Calculated properties

Formula & Case & Theory & Remark & Result \\
\hline
F-modified Si(100) (6.8 F atoms/nm² added to the clean p(2×2) buckled-dimer surface) & recoil ejection of F from the surface, outermost F atom with 1 F-Si bond to the surface, recoil along the outward surface normal, 1.18 nm² cell, 0 K & HSE06 on r²SCAN geometries & the same calculation in r2SCAN missed its lab check on differences between elements' cohesive energies & energy cost of removing a neutral fluorine atom with all atomic positions fixed 5.61 eV \\
β-phase Si3N4(10-10) functionalized with 4.5 NH2 nm⁻² and 4.5 NH nm⁻² & recoil ejection of H from the surface, outermost H atom with 1 H-N bond to the surface, recoil along the outward surface normal, 1.32 nm² cell, 0 K & r2SCAN & not checked against measurements & energy cost of removing a neutral hydrogen atom with all atomic positions fixed 4.80 eV \\
α-quartz SiO2(0001) with 9.7 geminal silanols per nm² & recoil ejection of H from the surface, outermost H atom with 1 H-O bond to the surface, recoil along the outward surface normal, 1.44 nm² cell, 0 K & r²SCAN+rVV10 on r²SCAN geometries & not checked against measurements & energy cost of removing a neutral hydrogen atom with all atomic positions fixed 5.74 eV \\
bare RuAl(110) surface & recoil ejection of Al from the surface, kick along the outward normal to the Al atom, which has 6 Al-Ru and 4 Al-Al bonds to the surface and lies 0.01 Å below the highest atom, 1.00 nm² cell at 0 K & RPBE on r²SCAN geometries & not checked against measurements & energy cost of removing a neutral aluminum atom with all atomic positions fixed 6.28 eV \\
dimerized Si0.5Ge0.5(100) (2×1) precovered with one H per dimer atom and loaded with an additional 2.4 HCl per nm² & recoil ejection of SiCl3 from the surface, center-of-mass impulse on SiCl3 along the outward normal, with its Si atom 1.08 Å below the highest atom and 1 Si-Ge bond to the substrate, cell area 1.22 nm², T = 0 K & PBEsol on r²SCAN geometries & not checked against measurements & energy to remove a neutral SiCl3 fragment to infinity without any relaxation 2.80 eV \\
(0001)-oriented ruthenium with 11.9 × 10¹⁴ chlorine atoms/cm² added to its bare surface & recoil ejection of Cl from the surface, outermost Cl atom with 1 Cl-Ru bond to the surface, recoil along the outward surface normal, 0.76 nm² cell, 0 K & RPBE on r²SCAN geometries & the same calculation in r2SCAN missed its lab check on differences between elements' cohesive energies & energy cost of removing a neutral chlorine atom with all atomic positions fixed 2.27 eV \\
(111)-oriented copper with 6.1 × 10¹⁴ bromine atoms/cm² added to its bare surface & recoil ejection of Br from the surface, topmost Br, bonded to 3 Cu atoms of the slab, initial velocity along the outward normal, 0.66 nm² supercell, T = 0 K & r²SCAN+rVV10 on r²SCAN geometries & the same calculation in r2SCAN missed its lab check on differences between elements' cohesive energies & energy cost of removing a neutral bromine atom with all atomic positions fixed 3.48 eV \\
bare α-Al2O3(0001) & recoil ejection of O from the surface, kick 25° from the outward normal at a random open azimuth to the O atom, which has 3 O-Al bonds to the surface and lies 0.14 Å below the highest atom, 1.37 nm² cell at 0 K & RPBE on r²SCAN geometries & not checked against measurements & energy cost of removing a neutral oxygen atom with all atomic positions fixed 8.45 eV \\
F/TiN(100) at a coverage of 11.2 atoms/nm² on the initially bare surface & recoil ejection of F from the surface, outermost F atom with 1 F-Ti bond to the surface, recoil along the outward surface normal, 0.71 nm² cell, 0 K & r²SCAN+rVV10 on r²SCAN geometries & not checked against measurements & energy cost of removing a neutral fluorine atom with all atomic positions fixed 5.68 eV \\
monolayer of MoS2, then modified (S replaced by O: 2.9 per nm²) & recoil ejection of MoO from the surface, kick along the outward normal to the group MoO as a whole with ligands that it shared with its neighbours, which has 4 Mo-S, 1 Mo-O and 2 O-Mo bonds to the surface and whose Mo lies 1.66 Å below the highest atom, 1.40 nm² cell at 0 K & PBEsol on r²SCAN geometries & not checked against measurements & energy to remove a neutral MoO fragment to infinity without any relaxation 16.63 eV \\
bare MgO(100) surface & recoil ejection of O from the surface, kick 25° from the outward normal at a random open azimuth to the O atom, which has 5 O-Mg bonds to the surface and is outermost, 1.41 nm² cell at 0 K & PBEsol on r²SCAN geometries & not checked against measurements & energy cost of removing a neutral oxygen atom with all atomic positions fixed 9.54 eV \\
initially bare W(110), then modified (added O: 1.2 per nm²) & recoil ejection of O from the surface, kick along the outward normal to the O atom, which has 3 O-W bonds to the surface and is outermost, 0.85 nm² cell at 0 K & RPBE on r²SCAN geometries & the same calculation in r2SCAN missed its lab check on differences between elements' cohesive energies & energy cost of removing a neutral oxygen atom with all atomic positions fixed 6.82 eV \\